Computed values

Zr₄AuGeC₂ (No. 187) was studied in r²SCAN, where its ⟨ε2^inter⟩ (800–2500 nm) equals 39.